DFT results

Formula  Space group  System  Theory  Remark  Surface energy [J/m2]
metaboric acid (100)  Pca2₁, #29  -  r²SCAN  -  0.3
yttrium arsenide (331)  F4̄3m, #216  -  r²SCAN  may be polar  1.0
protactinium selenide (Pa₂Se₃)  Pnma, #62  (100) slab  r²SCAN  -  0.8
Sr-Hg-Sn compound SrHgSn  P6₃mc, #186  (101̄2) slab  r²SCAN  -  0.6
Hf5Zn4  I4/mmm  (109) surface  r²SCAN  -  1.9
barium mercury iridium oxide (Ba₂HgIrO₆)  Fm3̄m, #225  (111) slab  r2SCAN+rVV10  perhaps lowered by a distortion  0.9
rubidium silver nickel fluoride (RbAgNiF₆)  F4̄3m, #216  (311) slab  r2SCAN+U  may be polar  0.6
LiAgTi₂N₂S₂ (103)  Pmm2, #25  -  r²SCAN  -  0.8
holmium rhodium germanide (Ho₂Rh₃Ge₅)  Ibam, #72  (101) slab  r²SCAN  -  1.1
Be₉BO₉N (102̄)  Cm, #8  -  r²SCAN  -  1.5
Ti₂InN MAX phase (101̄3)  -  -  r²SCAN  -  1.7
ScTiCN (101̄4)  R3m, #160  -  r²SCAN  -  1.4
Cs4CuAlTe4  I222  (130) surface  r²SCAN  -  0.1
Ti₂AlC MAX phase (0001)  -  -  r²SCAN  -  2.2
calcium zinc scandium sulfide (Ca₃Zn₃Sc₂S₉)  C2/c, #15  (221̄) slab  r²SCAN  -  0.5
Mo2CrB2  P4/mbm  (211) surface, no spin  GGA-PBEsol  -  3.4
Cs₂SiAs₂ (010)  Ibam, #72  -  r²SCAN  -  0.1
Ag₃CuTeSe (100)  I2₁3, #199  -  r2SCAN+rVV10  perhaps lowered by a distortion  0.5
In₃SnGeBiAs₂ (112̄0)  R3m, #160  -  r²SCAN  -  0.5
Fr₃KPt₂BiSb₃ (100)  Pm, #6  -  r2SCAN+rVV10  may be polar  0.3
c-boron arsenide (210)  -  -  r²SCAN  may be polar  1.8
lutetium rhenium nitride (LuReN₃)  Pnma, #62  (100) slab  r²SCAN  -  1.4
francium platinum antimonide (Fr₂PtSb₂)  Cmcm, #63  (110) slab  r²SCAN  -  0.2
iron phosphate (101)  C222₁, #20  -  r2SCAN+U  -  0.8